{"formula": "MoSSe", "case": "P replacing S (PS) in a sheet, 1 of 12 replaced", "xc": "DFT (r2SCAN)", "substitution energy [eV]": 1.9}
{"formula": "Zr2Sn3S10", "sg": "P-3m1", "case": "Al substituting for Sn (site 2 of 2), 1 in 9", "xc": "rVV10", "substitution energy [eV]": -0.6}
{"formula": "CuF6K2Ni", "sg": "#139", "case": "Zn replacing Cu (ZnCu), 1 of 4 replaced", "xc": "DFT (r2SCAN)", "remark": "doubtful", "substitution energy [eV]": -2.1}
{"formula": "ScGeTe3", "case": "I substituting for Te (next to 3 Ge and 3 Sc) in a sheet, 1 in 12", "xc": "DFT (PBEsol)", "substitution energy [eV]": -0.8}
{"formula": "D022 NbAl3", "sg": "I4/mmm", "case": "Ni substituting for Nb, 1 in 9", "xc": "hybrid DFT (HSE06)", "substitution energy [eV]": 1.9}
{"formula": "LaMgRhSi2", "sg": "#119", "case": "Al replacing Si (AlSi), 1 of 10 replaced", "xc": "optB86b-vdW", "remark": "doubtful: it includes the strain energy of another functional's geometry", "substitution energy [eV]": 0.8}
{"formula": "tetragonal CuO2Sr", "case": "Gd replacing Sr (GdSr), 1 of 8 replaced", "xc": "hybrid DFT (HSE06)", "remark": "doubtful", "substitution energy [eV]": -3.9}
{"formula": "CdSe2Sn", "sg": "#123", "case": "In replacing Cd (InCd), 1 of 8 replaced", "xc": "DFT (r2SCAN)", "substitution energy [eV]": 0.1}